First-principles data

Q: What does r²SCAN+rVV10 give for TlSbTe2 (R-3m)?
A: The ratio of bulk modulus to shear modulus is 1.64, the longitudinal speed of sound is 2.99 km s⁻¹, the speed of sound (transverse waves) is 1.73 km s⁻¹, the Debye sound velocity vD is 1.92 km s⁻¹, the Debye temperature (ΘD) is 178 K and the amorphous limit of the lattice thermal conductivity is 0.35 W m⁻¹ K⁻¹.

Task: estimate the DFT (r2SCAN) result for Cu2MgSi4O12 (P-1).
Answer: ratio of bulk modulus to shear modulus 1.60, longitudinal speed of sound 6.87 km s⁻¹, speed of sound (transverse waves) 4.01 km s⁻¹, Debye sound velocity vD 4.44 km s⁻¹, Debye temperature (ΘD) 597 K and amorphous limit of the lattice thermal conductivity 1.7 W m⁻¹ K⁻¹

Task: estimate the r²SCAN+rVV10 result for La6AgTe5 (C2/m) (remark: metallic, and in good metals electrons carry most of the heat).
Answer: ratio of bulk modulus to shear modulus 2.24, longitudinal speed of sound 3.76 km s⁻¹, speed of sound (transverse waves) 1.99 km s⁻¹, Debye sound velocity vD 2.22 km s⁻¹, Debye temperature (ΘD) 206 K and amorphous limit of the lattice thermal conductivity 0.42 W m⁻¹ K⁻¹

Task: estimate the r²SCAN+rVV10 result for UH12C8O6 (P-1).
Answer: ratio of bulk modulus to shear modulus 1.78, longitudinal speed of sound 4.38 km s⁻¹, speed of sound (transverse waves) 2.48 km s⁻¹, Debye sound velocity vD 2.76 km s⁻¹, Debye temperature (ΘD) 397 K and amorphous limit of the lattice thermal conductivity 1.2 W m⁻¹ K⁻¹